DFT results

We ran HSE06 hybrid DFT on a neutral Se-site vacancy (site 4 of 4) in monoclinic Mg4CdZnSe6 [P2/m, monoclinic] (24-atom supercell) (remark: doubtful) and found that its theoretical largest gap near EF is 0.513 eV.

We ran DFT-LDA on a neutral Ta antisite on the W site in rhombohedral TaWS4 [R3m, rhombohedral] (24-atom supercell) and found that its density of states N(E) averaged over approximately EF ± 0.4 eV is 0.462 states/eV per atom.

We ran DFT (PBEsol) on Au substituting for Cu (next to 3 Ca and 6 Mg) in CaMgCu [P31m] (1 in 18) and found that its density of states N(E) averaged over approximately EF ± 0.4 eV is 0.612 states/eV per atom.

We ran r2SCAN meta-GGA on MgHgS2 [Cm] and found that its volume is 22 Å^3/atom.

We ran r2SCAN meta-GGA on rhombohedral HfPd3 [R-3m, rhombohedral] and found that its a-axis length is 5.617 angstrom, its c-axis length is 20.80 angstrom, its ρ is 13.09 g/cm³, its mean nearest-neighbour (NN) spacing is 2.787 angstrom and its shortest interatomic distance is 2.769 angstrom.

When a Re dopant on a Ga site in chalcopyrite AgGaSe2 [I-42d, tetragonal] (1 in every 8 substituted) is calculated with DD-RSH-CAM, the theoretical occupied-unoccupied gap is 0.947 eV.

When orthorhombic Y3As2PO12 [C222, orthorhombic] is calculated with HSE06 hybrid DFT, the ρ is 2.691 g/cm³, the mean nearest-neighbour (NN) spacing is 1.708 angstrom, the a-axis length is 5.945 angstrom, the b-axis lattice constant is 10.07 angstrom, the c-axis length is 13.19 angstrom and the mean nearest-neighbour (NN) distance of phosphorus for a coordination number of 4 is 1.531 angstrom.

When a sheet of MoReS4 [Pmmn] (1 layer) is calculated with DFT-LDA, the theoretical bandgap energy is 0.0 eV.

We ran AM05 on Mg substituting for Ti in TiCuAl6 [P4/mmm] (1 in 4) and found that its density of states N(E) averaged over approximately EF ± 0.4 eV is 0.461 states/eV per atom.

We ran rMS-RPBEl on a (110) slab of tetragonal Rh3PtAl4 [P4/mmm, tetragonal] (10.4 Å slab) (remark: doubtful: it includes the strain energy of another functional's geometry) and found that its specific surface energy is 1.8 J/m².

When a Fe dopant on a Pd site in orthorhombic TaPd2 [Immm, orthorhombic] (1 in every 18 substituted) is calculated with r2SCAN meta-GGA, the substitution energy E_sub is 1.3 eV.

We ran vdW-DF2 on an As dopant on a Se site (site 1 of 4) in trigonal SnPt3Se8 [P-3m1, trigonal] (1 in every 32 substituted) and found that its density of states N(E) averaged over approximately EF ± 0.4 eV is 0.184 states/eV per atom.

When a thin film exposing the (100) face of ZrS (roughly 9 Å in thickness, outermost S sites occupied by Se) is calculated with HSE06 hybrid DFT, the E_vac − EF is 3.4 eV.

We ran PET-MAD-S 1.6 (machine-learned potential) on a neutral Se self-interstitial in trigonal Pt5SSe9 [P3m1, trigonal] (45-site supercell, all Δμ = 0 relative to the elemental phases) (remark: doubtful: it includes the strain energy of another functional's geometry) and found that its defect formation energy is 2.3 eV.

When tetragonal WMo2Cr [P4/mmm, tetragonal] is calculated with r2SCAN meta-GGA, the density of states N(E) averaged over approximately EF ± 0.4 eV is 0.624 states/eV per atom.

We ran r2SCAN+D3(BJ) on triclinic Zn2GaMg [P-1, triclinic] and found that its density of states N(E) averaged over approximately EF ± 0.4 eV is 0.298 states/eV per atom.

When a Mg dopant on an Ag site (site 2 of 2) in orthorhombic Ag3PSe4 [Pmn21, orthorhombic] (1 in every 12 substituted) is calculated with DFT (PBEsol), the a-axis length is 7.926 angstrom, the b-axis lattice constant is 7.225 angstrom, the c-axis length is 6.567 angstrom, the average bond length at the dopant site (6 nearest neighbors) is 2.952 angstrom and the change in cell volume per atom is 0.971 %.

When a (110) slab of tetragonal Ti2MoFe [P4/mmm, tetragonal] (8.5 Å slab) is calculated with DFT (PBEsol), the E_vac − EF is 4.4 eV.

When a (100) slab of tetragonal U2W [I4/mmm, tetragonal] (6.8 Å slab) is calculated with HSE06 hybrid DFT, the E_vac − EF is 3.5 eV.

We ran BLYP+U on a neutral U-site vacancy in orthorhombic Cs2UO4 [Cmmm, orthorhombic] (28-atom supercell) and found that its total magnetic moment per cell is 6 Bohr magnetons and its largest local spin magnetic moment μ_spin is 0.805 Bohr magnetons.

When a (0001) slab of hexagonal InSn3 [P63/mmc, hexagonal] (10.9 Å slab) is calculated with HSE06 hybrid DFT (remark: doubtful: it includes the strain energy of another functional's geometry), the specific surface energy is 0.3 J/m².

When tetragonal HfMoN [P4/nmm, tetragonal] is calculated with r2SCAN+rVV10+SOC, the volume is 13 Å^3/atom.

We ran r2SCAN meta-GGA on a Mg dopant on a Zn site (site 1 of 2) in alpha-Zn2SiO4 (1 in every 12 substituted) and found that its a-axis length is 13.94 angstrom, its c-axis length is 9.293 angstrom, its average bond length at the dopant site (4 nearest neighbors) is 1.953 angstrom and its change in cell volume per atom is 0.019 %.

When rhombohedral Bi [R-3m] is calculated with MN15-L (remark: doubtful), the density of states N(E) averaged over approximately EF ± 0.4 eV is 0.179 states/eV per atom.